Calculated properties

| formula | symmetry | system | method | result | experiment |
|---|---|---|---|---|---|
| Zn₂AlO₂N | Cmc2₁ | - | hybrid DFT (HSE06) | HSE06 Fermi surface complexity factor for electrons 1; me* (HSE06, lightest direction) 0.29 m₀; effective mass m* of electrons along the axis of largest mass from the HSE06 hybrid functional 0.30 m₀; assured Nv*K* for electrons (HSE06) 1; assured m*_DOS,e (HSE06) 0.29 m₀; minimum direct CB1–CB2 splitting near the CBM (HSE06, up to 5 eV) 4.08 eV | - |
| ordered Hg₀.₂Cd₀.₈Te | R3m | - | r2SCAN+rVV10 | volumetric mass density 6.16 g/cc; energy relative to the most stable decomposition products 1 meV per atom; cohesive energy 2.29 eV atom⁻¹ | - |
| Mg₃₁Ru₃₂BiP₃₂ | Cm | - | DFT (PBEsol) | volumetric mass density 6.16 g/cc; energy relative to the most stable decomposition products 19 meV per atom; density of states at the Fermi level 0.44 per eV per atom | - |
| Hf₃GaC₂ | P6₃/mmc | - | DFT (r2SCAN) | volume per atom 15.0 Å³ per atom | - |
| BaYAgSe3 | Cmcm | - | r2SCAN+rVV10 | formation energy per atom -1.81 eV atom⁻¹ | - |
| Pr₁₂Si₅Se₂₈ | P1 | (1 1 1) facet | r2SCAN+rVV10 | γ_surf 0.73 J/m^2 | - |
| Mg2GeO4 | Fd-3m | - | r2SCAN, averaged at 300 K, over all directions | mean hole effective mass mh* 2.53 m₀ | - |
| wurtzite ZnO | P6₃mc | - | hybrid DFT (HSE06) | bulk modulus calculated with the HSE06 hybrid functional 145 GPa; shear modulus calculated with the HSE06 hybrid functional 47 GPa; Young's modulus calculated with HSE06 127 GPa | bulk modulus 143.5 GPa (zincite, single crystal, 298 K, adiabatic), shear modulus 45.6 GPa (polycrystal, 298 K, density 5700 kg/m3, read from graph), Young's modulus 123.5 GPa (ceramic, pore-free) |
| CuGeAs2 | I-42d | - | DFT (r2SCAN) | volumetric mass density 5.58 g/cc; energy relative to the most stable decomposition products 31 meV per atom; cohesive energy 3.39 eV atom⁻¹; density of states at the Fermi level 0.51 per eV per atom | - |
| ferroelectric LiTaO₃ | - | - | DD-r2SCANH with spin-orbit coupling | computed band-gap energy 6.09 eV | band gap 4.7 eV |
| Hf2AlN MAX phase | P63/mmc | (10-10) surface | DFT (r2SCAN) | E_vac − EF 3.75 eV | - |
| Ni2Zn11 | I-43m | - | DFT (PBEsol) | shear modulus μ 53 GPa; E 139 GPa | - |